Compound & Symmetry & Functional & Density [g/cm³] & Energy above competing phases [meV/atom] & States at Fermi level [per eV per atom] \\
\hline
ScBC & P6$_3$/mmc & DFT (r2SCAN) & 4.18 & 48 & 0.12 \\